DFT results

At the r2SCAN level, YPtAl (P-62m) shows a ΔHf of -1.22 eV/atom.
According to r2SCAN, ZrTeHBr (R3m) (remark: doubtful: it includes the strain energy of another functional's geometry) has a ΔHf of -1.17 eV/atom.
According to HSE06, SrCa3Ni4C4 (I-42m) has a ΔHf of 0.11 eV/atom.
According to RPA@r2SCAN, MoAl4 (I4/m) has a ΔHf of -0.23 eV/atom.
At the r2SCAN level, Fr4ClBr3 (Pm-3m) shows a ΔHf of -2.07 eV/atom.
At the HSE06 level, AlMo4 (I4/m) shows a ΔHf of -0.12 eV/atom.
At the HSE06 level, Hf2Ti2CN2 (Imm2) shows a ΔHf of -1.32 eV/atom.
According to RPA@r2SCAN, GaAg3 (Pm-3m) has a ΔHf of 0.01 eV/atom.
According to r2SCAN+rVV10, NiCo2Si2 (P3m1) has a ΔHf of -0.29 eV/atom.
According to HSE06+D3(BJ), SnPt3S8 (P-3m1) has a ΔHf of -0.54 eV/atom.
According to TM, Hf2SSe2Te (P3m1) (remark: doubtful: it includes the strain energy of another functional's geometry) has a ΔHf of -1.31 eV/atom.
According to r2SCAN, Mo6SnPt (Pm-3) has a ΔHf of -0.04 eV/atom.